1. InGa6AlN8 [P-42m], +1.2% biaxial strain in the (001) plane: HSE06@PBE theoretical lowest direct bandgap 2.484 eV
2. hexagonal Ba₃S₂Se [P-6m2]: HSE06@PBE theoretical lowest direct bandgap 3.102 eV
3. monoclinic ordered Si₀.₅Ge₂.₅N₄ [Pm], -1.5% [010] uniaxial strain: LDA theoretical lowest direct bandgap 2.628 eV
4. tetragonal Sr₂ZrPbO₆ [P4/mmm]: LDA theoretical lowest direct bandgap 0.941 eV